Within RPBE//r2SCAN+rVV10, the reaction O-H* + MoOCl4 → O-MoOCl3* + HCl (first ligand exchange) on hydroxylated α-cristobalite SiO2(101) with 4.9 single silanols per nm² (1.63 nm² supercell) (remark: r2SCAN+rVV10 missed its lab check on barriers) is found to have an activation energy with respect to the adsorbed reactant of 0.54 eV, a transition-state energy relative to the separated reactants of 0.83 eV, a reverse barrier height with respect to the products in their adsorbed state of 0.52 eV and an overall activation energy, largest rise from any state to a later one, with desorption included of 0.83 eV.
Within r2SCAN+rVV10, the reaction Si-H* + HfCp2Cl2 → Si-Cl* + HfH(C5H5)2Cl (HfCp2Cl2 = dichlorobis(cyclopentadienyl)hafnium) on Si(100)-(2×1), with one H on each dimer atom (1.18 nm² cell) (remark: this method missed its lab check on barriers) is found to have an energy barrier with respect to the adsorbed state of 1.36 eV and a transition-state energy relative to the separated reactants of 0.81 eV.